{"compound": "HF-modified GaN(0001) (1.0 HF adsorbed per nm², top Ga initially 75% OH-capped and 25% H2O-capped)", "system": "1.05 nm² cell", "method": "r2SCAN+rVV10", "remark": "a rebuilt layer, which a real surface needn't reach; from a provisional projection; the polar slab has an unscreened field; the starting surface has a lower form", "mean H-N ICOHP for added H bonded to 1 N [eV]": -9.25, "average H–N ICOBI of added H atoms coordinated to 1 N": 0.85}